Simulation summary

1. thorium silicate (ThSiO4) in P2_1/c, Cu interstitial: r2SCAN, against HSE06's band edges donor ionization energy 1.72 eV, acceptor ionization energy 5.19 eV, ionization energy of the deepest defect level, measured from the nearer band edge 2.10 eV
2. hafnium germanate (HfGeO4) in I4_1/a, Ru interstitial: r2SCAN, against HSE06's band edges donor ionization energy 2.40 eV, acceptor ionization energy 4.39 eV, ionization energy of the deepest defect level, measured from the nearer band edge 2.40 eV
3. Cs3GeTe3 in C2/c, H interstitial: r2SCAN+rVV10, against HSE06's band edges donor ionization energy 0.91 eV, acceptor ionization energy 1.44 eV, ionization energy of the deepest defect level, measured from the nearer band edge 0.91 eV
4. Ca5Bi2Mg2TeI6 in P3m1, interstitial H: r2SCAN+rVV10, against HSE06's band edges (remark: relaxed again to a c axis 6% shorter than its try's) donor ionization energy 1.46 eV, acceptor ionization energy 0.42 eV, ionization energy of the deepest defect level, measured from the nearer band edge 0.42 eV, defect formation energy of interstitial hydrogen in the +1 charge state for EF at the top of the valence band 1.55 eV
5. Ra2MgH2O2 in I4/mmm, K dopant on a Ra site: r2SCAN, against HSE06's band edges donor ionization energy 2.03 eV, acceptor ionization energy 1.91 eV, ionization energy of the deepest defect level, measured from the nearer band edge 1.91 eV
6. monocalcium aluminate (CaAl2O4) in P2_1/m, H interstitial: r2SCAN, against HSE06's band edges donor ionization energy 2.99 eV, ionization energy of the deepest defect level, measured from the nearer band edge 2.99 eV, acceptor ionization energy 3.90 eV, formation energy of H_i⁺ at the VBM relative to H2 gas -1.52 eV
7. rubidium cadmium bromide (RbCdBr3) in Pnma, Se dopant on a Br site: r2SCAN+rVV10, against HSE06's band edges donor ionization energy 3.01 eV, dopant acceptor level above the VBM 1.53 eV, ionization energy of the deepest defect level, measured from the nearer band edge 1.53 eV
8. ordered LiIn0.5Ga0.5TeSe in C2, Sb dopant on a Te site: r2SCAN+rVV10, against HSE06's band edges donor ionization energy 1.91 eV, acceptor ionization energy 1.21 eV, ionization energy of the deepest defect level, measured from the nearer band edge 1.21 eV, E_peak of the acceptor emission 1.04 eV, classical energy barrier to non-radiative capture at the defect 0.83 eV